DFT results

[r2SCAN + T-matrix and Boltzmann transport] 4H-SiC, Mn_Si defect, 4H polytype, quasi-cubic (k) Si site, charge +1, 2 unpaired electrons, no free-carrier scattering, 1e20 defects/cm³ (remark: this method missed its lab check on dopants that give free carriers; the defect's scattering is probably a little low; leaves out scattering by the defect's spin or reorientation): mean phonon-defect scattering rate from the force-constant change alone (2 THz) = 0.085 ns⁻¹, mean phonon-defect scattering rate from the force-constant change alone (3 THz) = 0.43 ns⁻¹, mean phonon-defect scattering rate from the force-constant change alone (4 THz) = 1.4 ns⁻¹, mean phonon-defect scattering rate from the force-constant change alone (6 THz) = 7.6 ns⁻¹, mean phonon-defect scattering rate from the force-constant change alone (8 THz) = 55 ns⁻¹, mean phonon-defect scattering rate from the force-constant change alone (12 THz) = 43 ns⁻¹